DFT results

formula; case; method; remark; quadrupole coupling C_Q of ¹⁷O [MHz]; field-gradient asymmetry η
amorphous InGaZnO₄ cooled from the melt at 3 K/ps; "O atom (bonded to 1 In, 1 Ga and 1 Zn; 2.88 Å from the defect) at an O vacancy holding one H (charge -1; as H on metal; the missing O was bonded to 1 In, 1 Ga and 1 Zn; nearest metals In at 1.7 Å, Ga at 1.8 Å, Zn at 2.1 Å, Zn at 2.8 Å and Ga at 3.1 Å)"; DFT (r2SCAN); "such values missed their lab check; a learned potential made the glass; metals trap two of the electrons, and in HSE06 such forms are almost never as stable as charge +1"; 3.38; 0.65